| Crystal | Space group | Functional | Remark | Result |
|---|---|---|---|---|
| C7H4BrF2NO | P212121 | r2SCAN+rVV10 shifted to the HSE06 gap | - | photon energy hν at the 1 per micron onset of direct absorption 4.93 eV; calculated blueshift of the absorption onset from the bandgap 0.01 eV; photon energy hν at the 10 per micron onset of direct absorption 4.96 eV; direct optical absorption coefficient α at λ = 589 nm 0.00 per μm; ideal solar cell efficiency for a 0.5 μm thick absorber with direct absorption only 0.0 % |
| K4PdAs2S8 | P-1 | r2SCAN+SOC | - | valence-band spin-splitting energy 0.00 meV; valence-band spin-splitting constant 0.00 eV Å; spin splitting of the conduction band 0.00 meV; spin-splitting parameter α of the conduction band 0.00 eV Å |
| In2MnO5 | Pnma | r2SCAN+U | - | energy above the hull (EAH) 36 meV atom⁻¹; ρ_calc 6.65 g/cm³ |
| Hf2Mo3Cr | R-3m | r2SCAN meta-GGA | - | ⟨V_Bader⟩(Hf) 15.0 Å3; ⟨V_Bader⟩(Mo) 19.8 Å3; ⟨V_Bader⟩(Cr) 14.4 Å3 |
| NbKOBr2Cl2 | C2 | r2SCAN+rVV10 shifted to the HSE06 gap | - | n (E ∥ b, λ = 589 nm) 1.99; refractive index at 589 nm in a direction 29° from the a axis 2.11; refractive index at 589 nm at 46° to the c axis 2.28 |
| SnAl3Nb12 | Pmmm | r2SCAN meta-GGA | - | spectral width of the indefinite-permittivity range 0.00 eV; mean imaginary dielectric constant ε₂ due to interband transitions at wavelengths of 800 to 2500 nm 48 |
| NiNbTaP | P2_1/m | r2SCAN meta-GGA | - | average volume per atom 14.3 Å³/atom |
| BiLaSr2O6 | C2/m | r2SCAN shifted to the HSE06 gap | - | n(0) 1.99; high-frequency dielectric constant 3.94; refractive index at 589 nm 2.04; Δn (long-wavelength limit) 0.028; birefringence value (Δn) at λ = 589 nm 0.030; Abbe no. 24 |
| K4BaF6 | R-3c | r2SCAN meta-GGA | - | E_f -3.13 eV atom⁻¹ |
| Tutton salt Tl2Ni(SeO4)2·6H2O | - | r2SCAN+U | - | average volume per atom 11.3 Å³/atom |
| FeYSi3 | I4mm | r2SCAN meta-GGA | - | average volume per atom 15.7 Å³/atom |
| CoMg6CuO8 | P4/mmm | r2SCAN meta-GGA | - | asymptotic Curie temperature -181 K |
| Fe2La3Si4 | C2/m | r2SCAN meta-GGA | - | 46 component of the elastic stiffness tensor in Voigt notation -5.9 GPa |
| Mg23La6As | Fm-3m | r2SCAN meta-GGA | - | reflectance (λ = 450 nm) 59 %; reflectance (λ = 550 nm) 68 %; reflectance (λ = 633 nm) 70 %; reflectance (λ = 650 nm) 70 % |
| ZnCu5Y6 | Cmmm | r2SCAN meta-GGA | - | average net Bader charge per Y atom 1.50 e; average net Bader charge per Cu atom -1.52 e; average net Bader charge per Zn atom -1.39 e |
| BaLaGaS4 | P21/m | r2SCAN+rVV10 | - | VBM-referenced center of mass of the occupied Ga 4s partial DOS -8.06 eV; Ga 4p orbital occupancy per atom 1.8; S 3p orbital occupancy per atom 4.9; VBM-referenced center of mass of the occupied S 3p partial DOS -2.08 eV |
| Pd5Sc | P-62m | r2SCAN meta-GGA | - | imaginary part of the dielectric constant due to interband transitions at 0.5 eV 42; imaginary part of the dielectric constant due to interband transitions at 0.75 eV 34; imaginary part of the dielectric constant due to interband transitions at 1 eV 27; imaginary part of the dielectric constant due to interband transitions at 1.25 eV 30; imaginary part of the dielectric constant due to interband transitions at 1.5 eV 27; imaginary part of the dielectric constant due to interband transitions at 2 eV 25 |
| LiCl5 | Cm | r2SCAN+SOC | - | valence-band spin-splitting energy 0.00 meV; spin splitting of the conduction band 0.00 meV |
| NpSr2O4 | Pbam | r2SCAN+U | - | average net Bader charge per Sr atom 1.57 e; average net Bader charge per Np atom 2.43 e; average net Bader charge per O atom -1.40 e |
| HfFe4Sn | F-43m | r2SCAN meta-GGA | - | hafnium 5d density of states at the Fermi energy per eV per hafnium atom 1.02; iron 3d density of states at the Fermi energy per eV per iron atom 1.01; tin 5s density of states at the Fermi energy per eV per tin atom 0.052; tin 5p density of states at the Fermi energy per eV per tin atom 0.78 |
| VOCl3 | Pnma | r2SCAN+rVV10 | - | 11 component of the elastic stiffness tensor in Voigt notation 11.7 GPa; 12 component of the elastic stiffness tensor in Voigt notation 7.7 GPa; 13 component of the elastic stiffness tensor in Voigt notation 8.7 GPa; 22 component of the elastic stiffness tensor in Voigt notation 16.5 GPa; 23 component of the elastic stiffness tensor in Voigt notation 2.5 GPa; 33 component of the elastic stiffness tensor in Voigt notation 16.9 GPa |
| Zr2MnNa2S6 | C2/m | r2SCAN shifted to the HSE06 gap | - | n(0) 2.49; high-frequency dielectric constant 6.20; refractive index at 589 nm 2.83; Δn (long-wavelength limit) 0.323; birefringence value (Δn) at λ = 589 nm 0.678; photon energy hν at the 1 per micron onset of direct absorption 2.18 eV |
| Ni3Co2Ti4 | C2/m | r2SCAN meta-GGA | - | Ti 3d orbital occupancy per atom 3.0; normalized first moment of the occupied Ti 3d projected density of states about E_F -2.22 eV; Co 3d orbital occupancy per atom 7.8; normalized first moment of the occupied Co 3d projected density of states about E_F -2.49 eV; Ni 3d orbital occupancy per atom 8.8; normalized first moment of the occupied Ni 3d projected density of states about E_F -2.34 eV |
| Hf3Se | Cmcm | r2SCAN meta-GGA | - | average net Bader charge per Hf atom 0.54 e; average net Bader charge per Se atom -1.62 e |
| Cm(BF4)3 | P6_3/m | r2SCAN meta-GGA | - | opposite-spin valence band edge below the VBM 0.96 eV; energy of the other spin channel's band edge above the conduction band minimum 2.86 eV |
| Sr2TlSbO6 | P2_1/c | r2SCAN meta-GGA | - | energy above the hull (EAH) 0.0 meV atom⁻¹; cohesive energy 4.66 eV atom⁻¹; ρ_calc 7.08 g/cm³; formation energy per atom including spin-orbit coupling -2.116 eV atom⁻¹ |
| RuSmGe | Pnma | r2SCAN meta-GGA | metallic, and in good metals electrons carry most of the heat | B/G 2.43; longitudinal wave velocity 4.54 km s⁻¹; v_t 2.34 km s⁻¹; mean acoustic wave velocity 2.62 km s⁻¹; T_D 291 K; κ_L,min 0.71 W/m-K |
| SnAu4Ag2Ca | R-3m | r2SCAN meta-GGA | - | reflectance (λ = 450 nm) 74 %; reflectance (λ = 550 nm) 73 %; reflectance (λ = 633 nm) 73 %; reflectance (λ = 650 nm) 73 % |
| CrSi2-type Sn2Hf | - | r2SCAN meta-GGA | - | Drude plasma energy ħΩ_p 4.68 eV; √⟨v_F²⟩ 7.01 ×10⁵ m/s; electrical resistivity times electron MFP 16.3 ×10⁻¹⁶ Ω m²; smallest principal plasma frequency 4.35 eV; plasma frequency along the direction where it is highest 4.84 eV; resistivity scaling figure of merit ρλ for the best axis 15.0 ×10⁻¹⁶ Ω m² |
| CoAgRbBr4 | P2_1/m | r2SCAN+U+rVV10 | - | ⟨V_Bader⟩(Rb) 29.3 Å3; ⟨V_Bader⟩(Ag) 21.1 Å3; ⟨V_Bader⟩(Co) 13.2 Å3; ⟨V_Bader⟩(Br) 36.4 Å3 |
| strontium hydride fluoride | Pnma | r2SCAN+SOC | - | valence-band spin-splitting energy 0.00 meV; valence-band spin-splitting constant 0.00 eV Å; spin splitting of the conduction band 0.00 meV; spin-splitting parameter α of the conduction band 0.00 eV Å |
| Sc5PTe4 | R-3m | r2SCAN meta-GGA | - | average net Bader charge per Sc atom 1.56 e; average net Bader charge per P atom -2.03 e; average net Bader charge per Te atom -1.44 e |